Task: estimate the r²SCAN result for an O atom (bonded to 1 In, 2 Ga and 1 Zn at 1.90 to 2.27 Å) in amorphous InGaZnO4 with a low mass density of 5.24 g cm⁻³ (quenched structure 6, no defects) (remark: such values missed their lab check; a learned potential made the glass).
Answer: ¹⁷O quadrupole coupling C_Q (eQV_zz/h) -3.32 MHz and EFG asymmetry parameter η 0.36

Q: What does rev-vdW-DF2 give for the molybdenum (321) surface with adsorbed CH (A = 1.11 nm²) (remark: the surface itself rearranges; at best metastable in rev-vdW-DF2)?
A: The E_f per adsorbate at 11.7 nm⁻² (average, referenced to CH4(g) and H2(g)) is 0.62 eV.

Task: estimate the ωB97M(2) with measured sublimation enthalpies result for the reaction Rh(MeCp)(chd)(g) → Rh(s) + chd(g) + cyclo[C(CH2)CHCHCHCH](g) + 1/2 H2(g) (chd: 1,3-cyclohexadiene) (remark: the same calculation in ωB97M-V missed its lab check).
Answer: 298 K reaction enthalpy 1.64 eV

Q: What does r2SCAN on r2SCAN+rVV10 geometries give for the reaction Si-CH3 + HF → Si-F + CH4 of one molecule with one Si-CH3 bond in a-SiCN:H with 39 at.% H (modeled as Si36N22C28H54) (a single 1.86 Å bond, picked for its low TS energy, between the attacked Si (bound to 2 N, 2 C) and the leaving C (bound to 3 H, 1 Si, angles to the bond 110°, 111°, 112°)) (remark: the same calculation in r2SCAN+rVV10 missed its lab check on reaction energies; the glass is a bond-switching model)?
A: The net reaction energy (zero at infinitely separated molecule and glass, byproduct evolved as free gas, exothermic negative) is -1.71 eV.

Q: What does PBE0-D3(BJ)/SMD//B3LYP-D4 give for the breaking of the Si-N bond by H2F3⁻(aq) in SiN_x modeled as the cluster Si(NH2)3-NH2 (explicit solvation by 3 further H2O, 1 mol dm⁻³ etchant, by an associative mechanism) (remark: this method missed its lab check)?
A: The ΔG of the reactant complex vs. separated reactants (25 °C) is -10.5 kJ/mol, the G_rel of the 1st TS (forming Si–F bond, 25 °C, zero at separated reactants) is 13.4 kJ/mol, the ΔGIM relative to the sum of the isolated reactants (adduct intermediate, T = 25 °C) is -43.1 kJ/mol, the free energy of the second transition state (Si–N bond breaking and hydrogen transfer) with respect to the isolated reactants at 25 °C is -18.4 kJ/mol and the Gibbs free energy of the product complex relative to the separated reactants at 25 °C is -81.9 kJ/mol.

Q: What does HSE06 on r2SCAN+rVV10 geometries give for o-Hf0.5Zr0.5O2 (Pca2₁, polar) with 3.12% of O sites vacant and uncompensated ((111) thin film under -2% biaxial strain, one quasirandom Hf16Zr16O62 supercell) (remark: not checked against measurements)?
A: The calculated Eg (counting any defect levels) is 2.39 eV.

Task: estimate the ωB97M-V//ωB97X-D3(BJ) result for the protonolysis reaction TaCl5(g) + HCOOH(g) → Ta(HCOO)Cl4(g) + HCl(g) (remark: this method missed its lab check on transition metals' reaction enthalpies).
Answer: 298 K reaction enthalpy -28.4 kJ/mol, Gibbs free energy of reaction at 100 °C and 1 bar -18.6 kJ/mol, Gibbs free energy of reaction at 200 °C and 1 bar -16.3 kJ/mol, Gibbs free energy of reaction at 300 °C and 1 bar -14.2 kJ/mol and Gibbs free energy of reaction at 400 °C and 1 bar -12.2 kJ/mol

Task: estimate the transition-state theory on HSE06-D3(BJ)//r2SCAN+rVV10 result for tetrakis(dimethylamido)hafnium adsorbed on a full inhibitor layer of trichloro(propyl)silane (bound by Si(nPr)Cl3 + H* → SiC3H7Cl2* + HCl; 2.5 per nm²), less one molecule per cell, on amorphous HfO2 with 6.7 OH per nm² (1.19 nm² cell) (remark: not checked against measurements; one patch of a glass that a learned potential made; with estimated vibrations).
Answer: Arrhenius activation energy Ea,des for desorption of the intact molecule, T = 250 °C 1.03 eV, log10 of the molecular desorption rate constant in s⁻¹ at 150 °C 6.8, log10 of the molecular desorption rate constant in s⁻¹ at 250 °C 9.2 and log10 of the molecular desorption rate constant in s⁻¹ at 350 °C 10.8